Simulation summary

Sc3Ir3Ge2B (P-62m)
functional: PBEsol
electron-phonon resistivity at 300 K: 23.9 μΩ cm

Sc2OsAu (Fm-3m)
functional: r2SCAN
bulk elastic modulus: 148 GPa

Ga4GeBi2Te (I-42m)
functional: r²SCAN+rVV10
ΔEf: -0.09 eV atom⁻¹

Zn3In2Te6 (R3)
functional: r2SCAN
theoretical band-gap energy: 1.20 eV

(110)-oriented Mn3Pd7 surface (C2/m)
functional: r²SCAN+rVV10
vacuum work function: 4.70 eV

La7Rh5 (C2/m)
functional: r2SCAN
mean atomic volume: 27.5 Å3/atom

Mg3MnS4 (P-43m)
functional: r2SCAN
mean atomic volume: 22.5 Å3/atom

Cs6VF12 (R-3)
functional: r2SCAN
mean atomic volume: 28.3 Å3/atom